First-principles data

We ran DFT-r2SCAN on interstitial H near the interface of pseudomorphic Al0.25Ga0.75As on GaAs(001) (5.6 Å into the Al0.25Ga0.75As from interface 1, bonded to 1 As + 1 Ga at charge +1, bonded to 1 Al at charge -1) (remark: one site in one model; its depth differs with its charge; the same calculation in HSE06 missed its lab check) and found that its effective correlation energy U_eff at charge state 0 is -0.90 eV.